Calculated properties

1. a 2-atom In cluster on β-Si3N4(10-10) with 4.5 NH2 and 4.5 NH per nm², lowest heaped or upright form: r²SCAN+rVV10 (remark: may include a change of the surface itself) smallest In-In separation within the cluster 2.83 Å, d$_{min}$ to surface N 2.57 Å, cluster charge by Bader (QTAIM) partitioning 0.03 e, net spin magnetization of the cluster by Hirshfeld partitioning 1.6 Bohr magnetons, metal–support adhesion energy of the whole cluster, with the free cluster held in its adsorbed shape (positive if bound) 0.93 eV
2. In6/Pt(111), energetically preferred flat adsorption geometry: r²SCAN+rVV10 (remark: the program warned about an electronic state) smallest In-In separation within the cluster 3.19 Å, d$_{min}$ to surface Pt 2.66 Å, cluster charge by Bader (QTAIM) partitioning 3.07 e, net spin magnetization of the cluster by Hirshfeld partitioning 0.0 Bohr magnetons, metal–support adhesion energy of the whole cluster, with the free cluster held in its adsorbed shape (positive if bound) 17.70 eV